Simulation summary

## Ge-H cleavage in GeH(GeH3)2-H by F⁻ (Ge cluster model, aqueous), no further explicit waters, etchant at 1 mol/L, direct path with no adduct
r²SCAN-D4/SMD//B3LYP-D4 results
remark: this method missed its lab check; rough, as its top isn't a saddle; with so few waters the separated reactants lie too high, so the etchant seems too reactive; ωB97M-V's barriers for Ge and SiGe are far above those from measured etch rates
Gibbs energy barrier at 25 °C (largest rise from the reactants or any minimum reached first): 110.8 kJ/mol
log10 of the Eyring rate per bond in s⁻¹ (25 °C, 1 mol/L of etchant): -6.6

## Ni2Si (#62), F hopping between interstitial positions
PBEsol on rescaled r²SCAN geometries results
remark: not checked against measurements
migration barrier for diffusion along [010] (without zero-point energy): 0.34 eV
migration barrier for diffusion along [010] (with zero-point energy from r2SCAN): 0.33 eV

## hcp Ru (10-12)[1-210] symmetric tilt grain boundary containing Cr, most stable site, one solute atom per 0.69 nm²
DFT-r2SCAN results
shortest Cr-Ru distance from the solute: 2.48 Å
Bader charge of the Cr solute: 0.81 e
Hirshfeld magnetic moment of the Cr solute: 1.06 μB
Voronoi volume of the Cr solute: 12.5 Å³

## nitrided SiO2 on (001) silicon, Si atom (bonded to 3 O at 1.61 to 1.63 Å and 1 Se at 2.22 Å; bonded to the added Se; 1.7 Å into the amorphous SiO2 from the interface) at an N dangling bond (backed by two Si) with Se in place of the N (charge 0; 2.1 Å into the amorphous SiO2 from the interface) in a stack
r²SCAN ΔSCF on HSE06 geometries results
remark: atoms' shifts narrowly missed their lab check; one small model of the interface; the frozen core made Si's shifts 12% too large in test molecules
core-level Si 2p binding-energy shift (relative to the same atom without the defect): -0.02 eV

## melt-quenched amorphous InGaZnO4 (quench rate 3 K/ps), In atom (bonded to 7 O; to 6 O without the defect; 2.84 Å from the defect) at interstitial H (charge -1; as a hydroxyl; nearest metals Ga at 2.4 Å, Zn at 2.5 Å, Zn at 2.6 Å, In at 2.7 Å and In at 2.8 Å)
LAK on r²SCAN geometries results
remark: such values missed their lab check, which had only other elements; a learned potential made the glass; metals trap two of the electrons, and in HSE06 such forms are almost never as stable as charge +1; includes a lasting rearrangement of the glass
quadrupole coupling C_Q of ¹¹⁵In: 186 MHz

## interstitial H in non-crystalline In-Ga oxide of metal ratio In:Ga = 3:1, charge +1, as a hydroxyl whose O is bonded to In at 2.15 Å, In at 2.20 Å, In at 2.23 Å, with the next O 1.54 Å from H
DFT-r2SCAN results
remark: a learned potential made the glass; this method's wavenumbers just missed their lab check
harmonic O-H stretch wavenumber: 2851 cm-1
O-H bond length: 1.006 Å
Bader charge of H: 0.64 e

## non-crystalline In-Zn oxide of metal composition In:Zn = 1:3, O atom (neighbours In at 2.13 Å (which has 6 O), In at 2.15 Å (6 O), In at 2.16 Å (6 O), Zn at 2.28 Å (3 O); 3.62 Å from the defect) at an O vacancy (charge 0; the missing O was bonded to 1 In and 3 Zn; nearest metals Zn at 1.7 Å, Zn at 1.9 Å, In at 2.2 Å, Zn at 2.4 Å and Zn at 3.1 Å)
HSE06 ΔSCF on r²SCAN geometries results
remark: not checked against measurements; a learned potential made the glass; it may ionize in a larger cell
core-level O 1s binding-energy shift (relative to its element's mean in the defect-free film): -0.38 eV

## non-crystalline In–Ga–Zn oxide with [In]:[Ga]:[Zn] = 5:1:3, In atom (bonded to 5 O at 2.08 to 2.13 Å), defect-free, quenched sample 4
r²SCAN with semicore states results
remark: such values missed their lab check, which had only other elements; a learned potential made the glass
quadrupole coupling C_Q of ¹¹⁵In: 185 MHz

## non-crystalline In–Ga–Zn oxide with [In]:[Ga]:[Zn] = 2:1:2, O atom (neighbours Ga at 1.87 Å (which has 4 O), Ga at 1.97 Å (4 O), Zn at 2.05 Å (6 O), Zn at 2.06 Å (4 O)), defect-free, quenched sample 3, 1 eV broadening, energy scale calibrated to ZnO's measured peak
LAK with a full core hole on r²SCAN geometries results
remark: not checked against measurements; a learned potential made the glass
peak cross-section of the O K-edge absorption (1st of 3 peaks): 1.71 Mb
peak cross-section of the O K-edge absorption (2nd of 3 peaks): 0.98 Mb
peak cross-section of the O K-edge absorption (3rd of 3 peaks): 0.40 Mb

## reactant complex of the gas-phase reaction HfCpCl3 + cyclo[NHSiH2NHSiH2] → Hf(cyclo[NSiH2NHSiH2])Cl3 + CpH, singlet; second reactant: a molecular model of a silazane ring of two Si; surface modeled: silicon nitride
r²SCAN-D4//ωB97X-D3(BJ) results
remark: not checked against measurements; a structure keeps a stray imaginary mode
enthalpy at 298 K relative to the separated reactants: -44.9 kJ/mol

## bixbyite In2O3, P replacing O (P_O)
DFT-HSE06 results
remark: the host's gap may be too narrow; not checked against measurements
transition level above valence band (+3/+1): 2.15 eV
transition level below conduction band (+3/+1): 0.45 eV

## Ta at the Σ19 (116)[1-10] symmetric tilt grain boundary in bcc Mo, one solute atom per 0.61 nm²
RPBE results
remark: only its sign in r2SCAN was checked against measurements
Rice-Wang change in the work of separation per solute atom (negative if embrittling) (solute left where the cleavage finds it): 0.39 eV